We ran PBEsol, with the gap widened to HSE06's on MgBeSe2 [I-42d] and found that its ion-clamped dielectric constant (E_g increased to the HSE06 value) is 4.9 and its static dielectric constant with the band gap corrected to the HSE06 value is 7.6.

We ran r2SCAN+rVV10 on Mn3FeS6 [R-3] (remark: without scattering by electrons or spins; metallic, and in good metals electrons carry most of the heat; the lattice part leaves out scattering by electrons, so may be too high) and found that its lattice thermal conductivity κ_a at 300 K from r2SCAN BTE calculations is 2.57 W m-1 K-1, its b-axis κ_l at T = 300 K obtained by solving the BTE with the r²SCAN functional is 2.57 W m-1 K-1, its c-axis κ_lat at 300 K from first-principles Boltzmann transport (r²SCAN) is 1.88 W m-1 K-1, its κ_L (avg., isotopically pure, 300 K, r2SCAN-BTE) is 2.34 W m-1 K-1 and its lattice thermal conductivity along the most conductive direction at 300 K (BTE, r2SCAN) is 2.57 W m-1 K-1.

When Zn3Al4Cr2O12 [C2/m] is calculated with r2SCAN+U, the magnetization M is 0.00 μ_B/atom.

We ran HSE06 on thortveitite-type indium disilicate and found that its computed band gap is 4.72 eV.

We ran r2SCAN+D4 on PtTe [R-3m] and found that its magnetization M is 0.00 μ_B/atom.

We ran Boltzmann equation in r2SCAN+U on inverse trirutile Cr2WO6 [P42/mnm] (remark: without scattering by spins) and found that its κ_L,max/κ_L,min at 300 K from the r²SCAN+U phonon BTE is 1.09, its r2SCAN+U BTE phonon thermal conductivity κ_ph in the direction of poorest heat conduction at 300 K is 25.92 W m-1 K-1, its r2SCAN+U BTE lattice thermal conductivity κ_lat at 300 K, averaged over x, y and z is 26.66 W m-1 K-1 and its average lattice thermal conductivity at 300 K for a grain size of 50 nm (r2SCAN+U) is 9.6 W m-1 K-1.

We ran Boltzmann equation in r2SCAN, with Sc's mass set to 102.9 on ZnSc2O4 [Fd-3m] (temperature: 300, grain: 20, mass of: Sc, mass: 102.9) and found that its Tr(κ_ph)/3 at T = 300 K from the phonon Boltzmann equation at the r2SCAN level, with one atomic species assigned a different mass is 14.65 W m-1 K-1, its largest eigenvalue of κ_lat (r2SCAN, phonon BTE, T = 300 K, one element's mass altered) is 14.65 W m-1 K-1, its κ_lat along the lowest-conductivity axis (T = 300 K, BTE, r²SCAN, mass of one atomic species changed) is 14.65 W m-1 K-1, its ratio of maximum to minimum directional lattice thermal conductivity at 300 K from the Boltzmann transport equation with r2SCAN and an altered atomic mass for one element is 1.00, its direction-averaged κ_L at 300 K without isotope scattering (r2SCAN phonon BTE, modified atomic mass for one element) is 14.80 W m-1 K-1 and its r²SCAN BTE mode-averaged phonon linewidth normalized by frequency at 300 K with mass substitution on one element is 1.97 %.

As measured, Li3NbS4 (rock salt) has a density of 2.92 g/cm³ (powder, mechanochemically prepared, may contain amorphous phase, gas pycnometry). When Li3NbS4 [P-43m] is calculated with HSE06, the computed smallest direct band-gap energy E_g,dir is 4.13 eV, the computed fundamental gap including spin–orbit effects is 3.83 eV, the density ρ is 1.79 g/cm³ and the E_compound − E_competing phases is 31 meV/atom.

When TaMo4 [I4/mmm] is calculated with r²SCAN, the density ρ is 11.68 g/cm³, the E_compound − E_competing phases is -2 meV/atom, the cohesive energy per atom is 6.19 eV per atom and the density of states at the Fermi energy is 0.37 per eV per atom.

We ran r²SCAN on Y3SiN [Cmcm] and found that its density ρ is 4.91 g/cm³, its E_compound − E_competing phases is 81 meV/atom, its cohesive energy per atom is 5.48 eV per atom and its density of states at the Fermi energy is 0.52 per eV per atom.

We ran r²SCAN on Sc2Zn3 [I4/mmm] and found that its mean atomic volume is 17.6 Å^3/atom.

When Mg2Ga2S5 [P-3m1] is calculated with rev-vdW-DF2, the mean atomic volume is 20.3 Å^3/atom.

We ran r2SCAN+rVV10 on BeSnP2 [I-42d] and found that its lattice thermal conductivity along the most conductive direction at 300 K (BTE, r2SCAN) is 36.59 W m-1 K-1.

When Cu2ScTe3 [C2/m] is calculated with r2SCAN+rVV10, the compression modulus is 44 GPa.

When In2GeTe [I-42d] is calculated with r²SCAN, the mean atomic volume is 32.7 Å^3/atom.

We ran Boltzmann equation in PET-MAD, on a structure that the potential relaxed and DFT didn't on AgCdGaTe3 [C222] (temperature: 300) and found that its fractional contribution of the wave-like channel to κ_ph at T = 300 K from the BTE using a machine-learning potential (MLP) is 5.60 %, its relative contribution of four-phonon processes to the scattering of heat-carrying modes at 300 K, from the Boltzmann transport equation with a machine-learned potential is 20.1 %, its Λ at κ_cum/κ_L = 0.5 (MLP-based phonon BTE, 300 K) is 95.9 nm, its κ_L along a at 300 K (MLIP, BTE) is 2.24 W m-1 K-1, its MLIP-BTE κ_l ∥ b at 300 K is 2.16 W m-1 K-1 and its κ_L,c(300 K) from MLIP + phonon BTE is 2.31 W m-1 K-1.

We ran HSE06 on Bi3SbTe6 [P21/m] and found that its computed band gap is 0.93 eV.

We ran isotropic Eliashberg theory in r2SCAN on TbCd3 [P63/mmc] and found that its r2SCAN-based isotropic Migdal–Eliashberg critical temperature corrected for spin-orbit interaction where applicable is 0.2 K.

When AgV3O8 [P21/m] is calculated with r²SCAN, the density ρ is 4.32 g/cm³, the E_compound − E_competing phases is -10 meV/atom and the cohesive energy per atom is 5.53 eV per atom.

We ran r²SCAN on YRh4Ge2(103) [Pnma] and found that its surface energy per unit area is 1.77 J m-2.

We ran isotropic Eliashberg theory in PBEsol on Ti2Mo2C3 [C2/m] and found that its superconducting transition temperature from isotropic Eliashberg theory is 0.0 K.

We ran Meep, on r2SCAN with the gap of HSE06 on manganese orthotellurate [R-3] (gap: HSE06, wavelength: 232, period: 94, width: 28, height: 140) and found that its WGP ER (λ = 232 nm) is 7.2 dB and its WGP transmittance at 232 nm is 76 %.

When RbF·H2O [Pnma] is calculated with r2SCAN's bands fitted to HSE06's (with spin-orbit coupling), the band-gap energy of the bands employed, from HSE06 with spin-orbit coupling (SOC) is 7.32 eV.

When Ti3Nb2Ge3 [P63/mcm] is calculated with r²SCAN, the formation energy is -0.64 eV per atom.

We ran r2SCAN with independent particles and HSE06's gap, at long wavelengths on potassium scandium tungstate [C2/m] and found that its static birefringence Δn (IPA) is 0.027 and its long-wavelength refractive index (IPA) is 2.12.

When Sm5Zn [Cmcm] is calculated with r²SCAN (remark: 4f levels left out), the computed band gap is 0.00 eV.

When NdThSb2 [I41/amd] is calculated with r²SCAN, the electron–phonon coupling constant times mean square phonon energy in r2SCAN is 41 meV², the logarithmic average phonon frequency ω_log in r2SCAN is 11.9 meV and the B_c(0 K) is 0 mT.

We ran r2SCAN+U+rVV10 on V3MoO6 [R3] and found that its magnetization M is 0.00 μ_B/atom.

When cubic silver niobate is calculated with r²SCAN, the high-frequency dielectric constant is 6.75, the frequency of the lowest Γ-point optical mode is -192 cm^-1 and the maximum zone-center phonon frequency with LO-TO splitting is 799 cm^-1.

When AgGaSeS [Cc] is calculated with phonons at Γ and the response to a field (r2SCAN+rVV10), the static dielectric constant used in AMSET is 9.8 and the effective PO phonon energy ħω_PO is 28 meV.

We ran r2SCAN+U on Mg3FeO4 [C2/m] and found that its modulus of elasticity in shear is 96 GPa and its elastic modulus is 241 GPa.

When CuZn3InS5 [P1] is calculated with r²SCAN, the compression modulus is 76 GPa.